{"compound": "CaMg3Pt", "space_group": "P21/m", "method": "r2SCAN meta-GGA", "average volume of calcium atoms by Bader partitioning [Å^3]": 15.0, "average volume of magnesium atoms by Bader partitioning [Å^3]": 17.4, "average volume of platinum atoms by Bader partitioning [Å^3]": 47.8}